DFT results

DFT (r2SCAN) gives CaPd2PtB (space group P4mm) a reflection dip wavelength λ_dip of 650 nm and a reflectivity at the dip of 52 %.
DFT (r2SCAN) predicts that Zn3Ga2Al3 (space group Immm) has a reflection dip wavelength λ_dip of 720 nm and a reflectivity at the dip of 81 %.
DFT (r2SCAN) predicts that La2Pd5Ga4 (space group Fmmm) has a reflection dip wavelength λ_dip of 400 nm and a reflectivity at the dip of 38 %.
DFT (r2SCAN) gives Sr2In7Si (space group P-4m2) a reflection dip wavelength λ_dip of 600 nm and a reflectivity at the dip of 56 %.
DFT (r2SCAN) gives DyHg (space group Pm-3m) a reflection dip wavelength λ_dip of 630 nm and a reflectivity at the dip of 48 %.
DFT (r2SCAN) gives AgAu4Zn2Al (space group R-3m) a reflection dip wavelength λ_dip of 510 nm and a reflectivity at the dip of 70 %.
DFT (r2SCAN) predicts that Sc2MgHf (space group P4/mmm) has a reflection dip wavelength λ_dip of 440 nm and a reflectivity at the dip of 47 %.
DFT (r2SCAN) predicts that Sc6BiP2Te3 (space group C2/m) has a reflection dip wavelength λ_dip of 450 nm and a reflectivity at the dip of 33 %.
r2SCAN+rVV10 gives ZrTeSe (space group P3m1) a reflection dip wavelength λ_dip of 450 nm and a reflectivity at the dip of 22 %.
DFT (r2SCAN) gives BaInGe (space group P3m1) a reflection dip wavelength λ_dip of 520 nm and a reflectivity at the dip of 38 %.
DFT (r2SCAN) gives BaMgPt2In (space group I-4m2) a reflection dip wavelength λ_dip of 520 nm and a reflectivity at the dip of 40 %.
DFT (r2SCAN) predicts that LaMg3Ge2 (space group C2/m) has a reflection dip wavelength λ_dip of 650 nm and a reflectivity at the dip of 49 %.
r2SCAN+rVV10 predicts that Y4SbTe2Se (space group P2/m) has a reflection dip wavelength λ_dip of 570 nm and a reflectivity at the dip of 22 %.
DFT (r2SCAN) gives CaAuAl4 (space group Cmcm) a reflection dip wavelength λ_dip of 720 nm and a reflectivity at the dip of 60 %.
DFT (r2SCAN) predicts that Hf3Pd2Cu (space group P4/mmm) has a reflection dip wavelength λ_dip of 400 nm and a reflectivity at the dip of 23 %.
DFT (r2SCAN) gives Sr2Pd3Ga2 (space group C2/m) a reflection dip wavelength λ_dip of 420 nm and a reflectivity at the dip of 39 %.